r²SCAN predicts that Np$_{2}$Se$_{5}$(001) surface (P4$_{2}$/nmc) (10.3-Å-thick slab) (remark: doubtful: the k-mesh, or the interpolation on it, may be too coarse) has a net moment of 1.0 μB/atom. GGA-PBEsol predicts that a zirconium substitutional on cobalt (Zr$_{Co}$) in L12-ordered Pt$_{3}$Co (1 in every 8 substituted) has a lattice constant a of 3.855 Å, a mean distance from the doped site to its 12 nearest neighbours of 2.767 Å and a change in volume per atom of 1.952 %. r2SCAN+rVV10 gives Co$_{6}$BSn$_{2}$(111) surface (Fm-3m) (4.3-Å-thick slab) (remark: doubtful) a spin polarisation near the Fermi level of -12.77 %. WC predicts that the (010) surface of CsCNSe (Pnma) (6.3 Å film) has an electron affinity of 1.1 eV. GGA-PBEsol predicts that a neutral niobium-on-nickel antisite (Nb$_{Ni}$) (site 5 of 5) in Ni$_{14}$CrNb (P4/mmm) (32-atom supercell) has a mean outward shift of the defect site's first shell of neighbours of 0.052 Å and a largest shift of a host atom of 0.130 Å. GGA-PBEsol predicts that a neutral fluorine interstitial defect (F$_{i}$) in ZnHgCdS$_{3}$ (P3m1) (24-site supercell, all Δμ = 0 relative to the elemental phases) has a defect formation energy of -1.2 eV. MACE-MPA-0 (machine-learned potential) predicts that Pd$_{2}$RhV$_{2}$ (I4/mmm) has an energy of formation of -0.3 eV/atom. HSE predicts that Al$_{9}$Ag$_{2}$Ti (P4/mmm) has a density of states within about 0.4 eV of the Fermi level of 0.339 states/eV per atom.